C$_{16}$H$_{16}$FN$_{3}$O$_{4}$ (P$\bar{1}$, No. 2) by HSE06 → calculated band gap 3.7 eV